DFT results

According to B2GP-PLYP-D3(BJ)//ωB97X-D3(BJ), the gas-phase dissociative electron attachment e⁻ + HfCl4(SMe2) → HfCl4⁻ + Me2S (remark: not checked against measurements) has a thermochemical threshold energy at 0 K of -0.18 eV.
According to r²SCAN-D4//ωB97X-D3(BJ), the gas-phase dissociative ionization e⁻ + GeMe3(NCO) → GeMe2(NCO)⁺ + CH3 + 2 e⁻ (remark: not checked against measurements) has a thermochemical threshold energy at 0 K of 10.03 eV.
At the ωB97M-V//ωB97X-D3(BJ) level, the dissociative attachment of a free electron to LaH$_{2}$(NH$_{2}$) (gas phase, products LaH(NH$_{2}$)⁻ and H) (remark: not checked against measurements) shows a thermochemical threshold energy at 0 K of 2.34 eV.
At the r²SCAN-D4//ωB97X-D3(BJ) level, the gas-phase dissociative ionization e⁻ + GeH3Et → GeH3⁺ + C2H5 + 2 e⁻ (remark: not checked against measurements) shows a thermochemical threshold energy at 0 K of 11.03 eV.